Simulation summary

| Crystal | Symmetry | System | Theory | Remark | Result | experiment |
|---|---|---|---|---|---|---|
| Cu2ZnSiS4 | Pc | +2% uniaxial strain along [100] | WC | - | computed minimum direct energy gap 1.455 eV | unstrained Cu2ZnSiS4 (wurtz-stannite, Pmn21): smallest direct gap = 3.39 eV (single crystal, E perpendicular to c, extrapolated to 0 K, piezoreflectance) |
| Sn3MgO4 | Amm2 | - | DSH | - | computed minimum direct energy gap 3.351 eV | - |
| CsK₂InCl₆ | R3 | ε_biax = -2% in the (0001) plane | r2SCAN | - | strain energy 2.050 meV atom⁻¹; average in-plane normal stress (+ tensile, − compressive) -0.472 GPa | - |
| PdF2-type MgF₂ | - | P = 8 GPa | DD-r²SCANH | - | computed minimum direct energy gap 13.79 eV | MgF2 (P42/mnm) at ambient pressure: band gap = 12.0 eV |
| CuSb | Fm3̄m | - | PBEsol | - | average DOS within approximately ±0.2 eV of the Fermi level 0.454 states/eV per atom; average band velocity magnitude at E_F 12.19 10⁵ m/s; orientationally averaged unscreened plasma frequency 9.828 eV; direction-averaged resistivity scaling figure of merit (ρ_0λ) 6.426 10⁻¹⁶ Ω m² | - |
| Fe₂NiPd | Cmmm | - | EAM (force field) | - | lowest optical phonon frequency at Γ (imaginary shown as negative) 77.32 1/cm | - |
| Be4CdZn3Te8 | P3m1 | - | PBEsol+D3(BJ) | doubtful | electron effective mass 0.14 m0 | - |
| TeP₂O₆F₂ | P3̄ | - | SevenNet-0+D3(BJ) (machine-learned potential) | without LO-TO splitting | highest-frequency Γ mode without LO–TO splitting 954 1/cm | - |
| NiAgCu₃Al₂ | Cm | - | MACE-MPA-0 (machine-learned potential) | doubtful: the cell and its end members may not have kept one structure | energy relative to the composition-weighted average of Ag₂Cu₃Al₂ and Ni₂Cu₃Al₂ in their C2/m forms 19.52 meV atom⁻¹ | - |
| RuP₄ | C222₁ | - | PBEsol | - | lowest optical phonon frequency at Γ (imaginary shown as negative) 145.8 1/cm; ε_∞ (isotropic average) 18.72; n_avg (long-wavelength limit, mean over directions) 4.327 | - |
| Ru₅Ni | P6̄m2 | P = 5 GPa | r2SCAN | - | a-axis length 2.675 Å; lattice constant c 12.49 Å; ρ 12.11 g/cc; mean NN distance 2.575 Å; shortest Ni–neighbor distance in the first coordination shell 2.542 Å; maximum distance from Ni to its first-shell neighbors 2.675 Å | - |
| V₂Pd₅Rh | I4/mmm | - | vdW-DF2 | - | net magnetization 0.2 μ_B/atom | - |
| Ruddlesden-Popper Sr₃Fe₂O₆ | - | [001], [110] shear strain component = +1.5% | rigid-ion Morse (force field) | not the ground state | strain energy 0.419 meV atom⁻¹; shear component of the stress tensor 0.649 GPa | - |
| RhPt2Zn | P4/mmm | - | optB88-vdW | without LO-TO splitting | highest-frequency Γ mode without LO–TO splitting 216 1/cm | - |
| SrPdTe | P-6m2 | - | rev-vdW-DF2 | - | lowest optical phonon frequency at Γ (imaginary shown as negative) 52.53 1/cm | - |
| HfOTe | P4/nmm | - | B1WC | - | computed electronic band gap 1.7 eV | - |